| crystal | space group | system | functional | density of states within about 0.2 eV of the Fermi energy [states/eV per atom] |
|---|---|---|---|---|
| MnIr2Sn4 | R-3m, no. 166 | lattice fixed to that of MnIr2Al4 | BEEF-vdW | 0.273 |
| Lu2Mo2C3 | C2/m, no. 12 | biaxially strained by -0.75% in the (001) plane | LDA | 0.314 |